{"formula": "In2AlGaSSe3", "sg": "Pm", "xc": "r2SCAN+D3(BJ)", "average bond length from Ga to its 4 closest atoms [angstrom]": 2.482, "average bond length from Al to its 4 closest atoms [angstrom]": 2.431}